Simulation summary

When a Si dangling bond (backed by three Si, a centre of the Pb family) near the interface of SiO2/Si(001) (model 2) (1.3 Å deep in Si, measured from interface 2) is calculated with TASK (remark: one site in one model; one charge is only metastable; the same calculation in HSE06 failed its lab check), the (+1/0) charge transition level above the Si VBM is -0.52 eV.